Calculated properties

rev-vdW-DF2 gives the band of the C-C stretch of CH2 bonded to two C (mixed with the bend of CH bonded to two C and Ru; one mode per cell) at the reacting site after the step Ru(chd)(CO)3 → Ru(chd)(CO)2* + CO (chd = 1,3-cyclohexadiene) on α-cristobalite SiO$_2$(101) surface with 4.9 single silanol groups per nm² (slab model with a cell area of 1.6 nm²) (remark: such values missed their lab check in r2SCAN+rVV10; the product may have lower forms) a harmonic wavenumber of 834 cm^-1.

r²SCAN+rVV10 predicts that a loss peak (mostly the antisymmetric Si-H stretch of SiH2 bonded to two Ge) in the infrared difference spectrum (after less before, reacting groups only, field normal to the surface, 20 cm-1 line width) of the step SiH2* → SiH* + H* (bridging neighbouring atoms of two dimers in one row (Ge and Ge)) on otherwise clean Si(001)-(2×1) surface (slab model with a cell area of 2.4 nm²) (remark: the product may have lower forms) has a harmonic wavenumber of 2184 cm^-1.

rev-vdW-DF2 gives the band of the Si-H stretch of SiH3 bonded to O (the 3rd highest in wavenumber of 3 such; one mode per cell) at the reacting site before the step O-H* + O-SiH3* → (O)2SiH2* + H2 (earlier: SiH3(NiPr2) binds at O-H and loses NiPr2 as HNiPr2) on amorphous InGaZnO4 with 6.9 OH per nm² (1.2 nm² cell) (remark: such values missed their lab check in r2SCAN+rVV10; one small patch, and a learned potential made the glass) a harmonic wavenumber of 2063 cm^-1.

PBEsol at r²SCAN's lattice gives C on O's site next to Ca on Zr's site in monoclinic ZrO2 [P21/c] (charge +4, at a 3-fold site of O, C1 symmetry, local vibrational mode: the 3rd highest of 4, mostly of atoms other than the defect's C) (remark: its lab check passed, but had no case like this) a harmonic wavenumber of 1077 cm^-1.

r²SCAN+rVV10 predicts that the band of the antisymmetric Mo-O stretch of O bonded to Hf and Mo (2 modes per cell) at the reacting site before the step O-MoO2Cl* + H2O → O-MoO2(OH)* + HCl (earlier: MoO2Cl2 binds at O-H and loses Cl as HCl) on hydroxylated monoclinic HfO2(-111), with 2.3 terminal OH and 2.3 bridging OH per nm² (1.3 nm² cell) (remark: such values missed their lab check in r2SCAN+rVV10) has an intensity-weighted mean harmonic frequency of 821 cm^-1.

r²SCAN+rVV10 gives the band of the antisymmetric deformation of CH3 bonded to N (the higher in wavenumber of 2 such; 3 modes per cell) at the reacting site after the step Si-H* + Hf(NEtMe)4 → Si-Hf(NEtMe)3* + HNEtMe on Si$_{0.5}$Ge$_{0.5}$(100)-(2×1) at 1 ML H coverage (one H on each dimer atom) (slab model with a cell area of 1.2 nm²) (remark: one random arrangement of the alloy; the product may have lower forms) an intensity-weighted mean harmonic frequency of 1497 cm^-1 and a harmonic wavenumber with deuterium substituted for hydrogen of 1072 cm^-1.

r²SCAN+rVV10 gives the band of the symmetric Mo-C stretch of CH2 bonded to C and three Mo (mixed with the skeletal bend at CH2 bonded to C and three Mo; skeletal bend at Mo bonded to C and 10 Mo; one mode per cell) at the reacting site before the step Et* + H* → C2H6 (earlier: C2H6 dissociates at a bond to H) on bare Mo(110) (1.1 nm² cell) (remark: such values missed their lab check in r2SCAN+rVV10) a harmonic wavenumber of 434 cm^-1 and a harmonic wavenumber with deuterium substituted for hydrogen of 402 cm^-1.

RPBE at r²SCAN's lattice gives the Mo-Al pair (MoIn–AlIn) in bixbyite In$_2$O$_3$ [Ia$\bar{3}$, No. 206] (charge +3, C1 symmetry, local vibrational mode: the highest of 3 found about its light atoms, mostly of atoms other than the defect's Al) (remark: its lab check passed, but had no case like this; the structure may be metastable in r2SCAN; further local modes may be missing; may lie within the host's longitudinal optical band) a harmonic wavenumber of 625 cm^-1.

HSE06 at r²SCAN's lattice gives N on O's site next to a vacancy of Y in cubic Y2O3 [Ia-3] (charge +2, C1 symmetry, local vibrational mode: the 3rd highest of 3) (remark: its lab check passed, but had no case like this) a harmonic wavenumber of 831 cm^-1.

rev-vdW-DF2 gives the band of the Si-N stretch of NH2 bonded to Si (mixed with the motion of the slab's own bonds; one mode per cell) at the reacting site after the step N-H* + SiMe3(NMe2) → N-SiMe3* + HNMe2 on β-Si$_3$N$_4$(10$\bar{1}$0) with surface densities of 4.5 nm⁻² for NH$_2$ and 4.5 nm⁻² for NH (slab model with a cell area of 1.3 nm²) (remark: such values missed their lab check in r2SCAN+rVV10; the product may have lower forms) a harmonic wavenumber of 811 cm^-1.

r²SCAN+rVV10 predicts that the band of the antisymmetric deformation of CH3 bonded to C (mixed with the bend of CH bonded to two C and Ru; the highest in wavenumber of 3 such; 7 modes per cell) at the reacting site after the step Cu(acac)2 → Cu(acac)* + acac* on clean Ru(0001) (slab model with a cell area of 1.0 nm²) (remark: such values missed their lab check in r2SCAN+rVV10; the product may have lower forms) has an intensity-weighted mean harmonic frequency of 1449 cm^-1 and a harmonic wavenumber with deuterium substituted for hydrogen of 1125 cm^-1.

RPBE at r²SCAN's lattice predicts that the H-Al pair (H$_{i}$–Al$_{Zn}$) in zinc-blende SeZn [F$\bar{4}$3m, No. 216] (charge 0, C3v symmetry, local vibrational mode: the 3rd highest of 3, 2-fold degenerate) has a harmonic frequency calculated in the 64-atom host supercell with one k-point of 346 cm^-1.